B1 InN by HSE06 → lattice constant a 4.642 Å, ρ_calc 8.555 g cm⁻³, average nearest-neighbor distance 2.321 Å, average nearest-neighbor distance around In (CN = 6) 2.321 Å [experiment: InN (P63mc): density 6.88 g/cm³]
C3 Cl4 Se2 in P21/m, monoclinic, neutral Cl-on-Se antisite defect, vs. pure elements, 36 atoms/cell by LDA (remark: doubtful: it includes the strain energy of another functional's geometry) → formation energy 0.2 eV
CsScUSe5 (cesium scandium uranium selenide) in Cmcm, orthorhombic, neutral Se monovacancy (5-fold site), supercell of 32 atoms by PBEsol+SOC → electronic density of states near the Fermi level (within about 0.4 eV) 0.755 states/eV per atom, total spin magnetic moment of the cell 6.677 μB, largest on-site spin moment 1.668 μB, magnitude of the largest atomic orbital magnetic moment 2.857 μB
Ba1 Ge1 O5 Zr1 in C2/c, monoclinic, Sb-on-Ge substitution, 1 out of 4 by PBEsol → total spin magnetic moment of the cell 1 μB, largest on-site spin moment 0.181 μB
Hf2TiNi4Ge4 (hafnium titanium nickel germanide) in Immm, orthorhombic, neutral Ge-on-Ni antisite defect, vs. pure elements, 33 atoms/cell by SevenNet-l3i5 (machine-learned potential) → formation energy 1.8 eV
YCoSi (yttrium cobalt silicide) in P4/nmm, tetragonal, (100) surface plane, 9.8 Å slab by HSE06 → computed E_gap 0.0 eV
C1 Cr2 Hf4 N5 in P-3m1, trigonal, neutral Hf monovacancy (next to 3 C and 3 N), supercell of 48 atoms by PBEsol+DMFT → largest persistent d-electron local moment in the paramagnet 2.830 μB, largest equal-time local magnetic moment of any d shell 3.086 μB
Ta2MoPd intermetallic in P4/mmm, tetragonal, vanadium-on-Mo substitution, 1 out of 8 by r2SCAN → electronic density of states near the Fermi level (within about 0.4 eV) 0.792 states/eV per atom
MnPtGe (manganese platinum germanide) in P-6m2, hexagonal, (11-20) surface plane, 10.6 Å slab by PBEsol → electronic density of states near the Fermi level (within about 0.2 eV) 0.563 states/eV per atom, electron spin polarization in an energy window around EF -31.10 %, largest on-site spin moment 3.735 μB
MnFe2Pt8 in C2/m by PBEsol (remark: without LO-TO splitting) → highest Γ-point phonon frequency 233 1/cm
ZrNb2N in P4/nmm, (101) surface, 9.4 Å film by HISS → electronic density of states near the Fermi level (within about 0.2 eV) 0.565 states/eV per atom
SmPtSi (samarium platinum silicide) in I41md, tetragonal, (100) surface plane, 4.2 Å slab by PBEsol → net spin moment 2.0 μ_B/atom